First-principles data

HSE06 gives a Fe substitutional on Si in alpha-quartz SiO2 (space group P3221) (charge -1, spin 5/2, about C2 symmetry, nucleus: O with 2 Si at 1.60 to 1.63 Å, 4.03 Å from the atom with the most spin, mean of 2 alike) a ¹⁷O A-tensor eigenvalue of smallest magnitude of -0.06 MHz, a principal component of A(¹⁷O) with the second-largest magnitude of -0.12 MHz, a ¹⁷O A-tensor eigenvalue of largest magnitude of -0.72 MHz and a core contribution to the ¹⁷O Fermi contact term of 0.06 MHz.

HSE06 on r²SCAN geometries predicts that shear displacement of 1/6[11-2] across the (111) slip plane in C (space group Fd-3m) (in the glide set, with 10×10²⁰ free holes per cm³) (remark: not checked against measurements) has a γ_usf with in-plane atomic positions held fixed and relaxation along the plane normal of 5579 mJ/m² and a generalized stacking fault energy (GSFE) at the end of the slip path, relaxed only normal to the fault plane of 305 mJ/m².

PBEsol ΔSCF on r²SCAN+rVV10 geometries predicts that a C atom (in C6H6N; bonded to N and 2 C, and to Co of the surface) of the adsorbed product of the step aniline → NHPh* + H* (aniline dissociates at a bond to H) on bare Co(0001) slab (coverage 1.19 per nm²) (remark: not checked against measurements; the product may have lower forms) has a core-level C 1s binding-energy shift (relative to C bonded to N and 2 C in gaseous aniline, after adding the adsorbate-free surface's work function) of -0.91 eV.

ωB97M-V//ωB97X-D3(BJ) gives the gas-phase dissociation AsH(NMe2)⁻ → As(NMe2) + H⁻ (remark: not checked against measurements; a ground state's spin is unsure) a 0 K dissociation energy of 3.09 eV.

rev-vdW-DF2 gives an ordered monolayer of the phosphonic acid C11H25O3P (R-PO(OH)2 → RPO3H* + H*, R = undecyl, H* on a surface anion) on bare monoclinic WO3(001) (1.84 molecules per nm², 1 per cell) (remark: this kind of calculation missed its lab check; such changes were mostly too negative; protons moved, so the layer isn't quite the equation's product) a Φ_coated − Φ_uncoated (step in E_vac at zero band bending) of -1.24 eV.

r²SCAN+rVV10//rev-vdW-DF2 gives CH2OH on the (110) surface of molybdenum precovered with 7.1 fluorine atoms per nm² (1.12 nm² cell) (remark: the same calculation in rev-vdW-DF2 missed its lab check on clean surfaces; the layer rearranges into a higher form than its reference, and a lower one may exist) an energy of formation from CH4(g), H2O(g) and H2(g) of 0.70 eV and an adsorption energy difference from the bare surface (positive if weaker) of 0.24 eV.

PBEsol ΔSCF on r²SCAN+rVV10 geometries predicts that a C atom (in C3H8N; bonded to 3 H and C) of the adsorbed product of the step Hf(NEtMe)4 → Hf(NEtMe)3* + NEtMe* on clean TiN(100) slab (coverage 0.86 per nm²) (remark: its lab check passed, but had no case like this; the product may have lower forms; the hole is probably overscreened in this small cell) has a binding energy of the C 1s photoemission line (zero at the Fermi level, calibrated using one measured line) of 285.69 eV.

r²SCAN+rVV10//rev-vdW-DF2 predicts that MoOBr2* → MoOBr* + Br* on the Mo/N-terminated β-Mo2N(001) surface (remark: this method puts whole depositions too far uphill) has a reaction energy with each species adsorbed separately of -1.00 eV.

scalar-relativistic LDA gives a neutral Al atom interacting with a neutral Sn atom in vacuum (lowest electronic state found, relative to the separate atoms) (remark: not checked against measurements) an interaction energy at a separation of 1.2 Å of 44.62 eV, an interaction energy at a separation of 1.3 Å of 29.77 eV, an interaction energy at a separation of 1.4 Å of 19.89 eV, an interaction energy at a separation of 1.5 Å of 13.07 eV, an interaction energy at a separation of 1.6 Å of 8.257 eV and an interaction energy at a separation of 1.8 Å of 2.403 eV.

BEEF-vdW + harmonic transition-state theory on rescaled rev-vdW-DF2 geometries and vibrations predicts that outward diffusion of H at the ferromagnetic Ni(111) surface (2.1 H atoms/nm², from its most stable site up to 2.15 Å deep to that on the surface, no tunneling) has a log₁₀(k/s⁻¹) at 200 °C of 11.4, a log₁₀(k/s⁻¹) at 300 °C of 11.7 and a log₁₀(k/s⁻¹) at 400 °C of 11.9.

ωB97X-D3(BJ) predicts that gaseous PhEt⁺ (doublet, cation of: ethylbenzene) has a sum of Hirshfeld atomic spin populations over the CH2 group of 0.10, a net Hirshfeld spin on the carbon centre with no bonded hydrogen neighbours of 0.29, a minimum Hirshfeld spin population on a single CH group of 0 and a maximum Hirshfeld spin population on a single CH group of 0.35.

r²SCAN+rVV10 predicts that a C atom (in C4H9S; bonded to 2 H and 2 C; one of 2 alike) of reacted BuSH (split into C4H9S (on Ru) and H (on Ru)) on clean RuAl(110) slab (coverage 1.00 per nm²) (remark: other products may be lower) has a minimum C–H bond length of 1.09 angstrom, a d_max(C–H) of 1.10 angstrom, a shortest C–C bond length of 1.52 angstrom, a longest C–C bond length of 1.53 angstrom and a height above the topmost non-hydrogen atom of the adsorbate-free surface of 3.4 angstrom.

PBE0-D3(BJ)//ωB97X-D3(BJ) gives gaseous RuCl2(CO) (name: carbonyldichlororuthenium) (remark: not checked against measurements; a ground state's spin is unsure) an IE_ad of 9.17 eV.

r2SCAN gives interstitially incorporated In in amorphous Ta36Si14N50 (relaxed from the largest voids, mean over sites) (remark: not checked against measurements; a learned potential made the glass; the glass settled further at some sites) a solution energy referenced to bulk In of 1.59 eV.

PW6B95-D3(BJ)//ωB97X-D3(BJ) predicts that the gas-phase reaction MoCp2 + HOSiH2OSiH2OH → MoH(OSiH2OSiH2OH)Cp2 (second reactant: a molecular model of a pair of neighbouring silanols; surface modeled: silica) (remark: not checked against measurements) has an enthalpy change of the reaction at 298 K of -133.7 kJ/mol.

PBE0-D3(BJ)/SMD//B3LYP-D4 gives Si–O bond scission in aqueous Si(OH)F2-OSi(OH)3, a molecular model of SiO2, by H2O with the aid of H3PO4 (3 further explicit waters, etchant at 1 mol/L, an alternative to the lowest path found, associative path) (remark: this method missed its lab check) a Δ‡G at 25 °C (greatest increase from the reactants or any preceding local minimum) of 63.3 kJ/mol.